We ran DFT-r2SCAN on MgBeSiO4 (Pnma) (remark: without LO-TO splitting) and found that its highest-frequency Γ mode without LO–TO splitting is 989 1/cm.